Mo-Fe compound MoFe$_4$ [I4/mmm], (001) face, 14.5 Å film
functional: PBEsol+SOC
density of states within about 0.2 eV of the Fermi level: 1.060 states/eV per atom
largest spin moment on one atom: 2.965 μB
largest orbital moment on one atom, in size: 0.093 μB

V8Cr [I4/mmm], (100) surface, 17.7 Å film
functional: r²SCAN
density of states within about 0.2 eV of the Fermi level: 1.256 states/eV per atom

Mg-Ir-Zn compound MgIrZn [I4mm]
functional: r2SCAN+SOC
density of states within about 0.2 eV of the Fermi level: 0.257 states/eV per atom
mean Fermi velocity: 7.426 10⁵ m/s

titanium indium sulfide Ti$_3$InS$_6$ [R-3]
functional: rev-vdW-DF2
density of states within about 0.2 eV of the Fermi level: 0.425 states/eV per atom

OsOF3 [Cmcm], sheet, 2 layers
functional: rev-vdW-DF2
remark: doubtful
density of states within about 0.2 eV of the Fermi level: 0.169 states/eV per atom

Ca-Ru-Sn compound CaRu$_4$Sn$_6$ [I-42m], (001) face, 14.7 Å film
functional: HSE
density of states within about 0.2 eV of the Fermi level: 0.447 states/eV per atom

Pd-Ni compound Pd$_4$Ni, (001)-oriented film, about 9 Å thick ({100} on the underlying cubic axes), with Li for the outermost Pd
functional: GGA-PBEsol
density of states within about 0.2 eV of the Fermi level: 0.985 states/eV per atom
spin polarisation near the Fermi level: -54.07 %
largest spin moment on one atom: 0.596 μB

Cr-Al compound Cr$_5$Al [P4/mmm], (101) face, 10.9 Å film
functional: BLYP
remark: doubtful
density of states within about 0.2 eV of the Fermi level: 0.891 states/eV per atom
spin polarisation near the Fermi level: 6.25 %
largest spin moment on one atom: 3.803 μB

B20 PdAl
functional: v2-sregTM
remark: doubtful
density of states within about 0.2 eV of the Fermi level: 0.252 states/eV per atom

MgCu2Zn4 [R-3m], (0001) surface, 12.4 Å film
functional: mBEEF
density of states within about 0.2 eV of the Fermi level: 0.294 states/eV per atom

(001) Al surface [P4$_1$32], 10.4 Å film
functional: GGA-PBEsol
density of states within about 0.2 eV of the Fermi level: 0.415 states/eV per atom

Ni3CuAl2 [P4/mmm], (101) surface, 8.2 Å film
functional: HISS
density of states within about 0.2 eV of the Fermi level: 0.290 states/eV per atom

Sc-Zr-Zn compound Sc$_2$ZrZn [P4/mmm], (110) face, 9.0 Å film
functional: WC
density of states within about 0.2 eV of the Fermi level: 1.005 states/eV per atom

Ca-Ir-Sn compound CaIrSn [P4/nmm], (100) face, 4.4 Å film
functional: r²SCAN
density of states within about 0.2 eV of the Fermi level: 0.826 states/eV per atom

Sc-Hf-Ni compound ScHfNi [Pnma], (001) face, 3.8 Å film
functional: r²SCAN
density of states within about 0.2 eV of the Fermi level: 1.267 states/eV per atom

Ti3PN [Cmcm], (110) surface, 9.1 Å film
functional: HSE
density of states within about 0.2 eV of the Fermi level: 0.446 states/eV per atom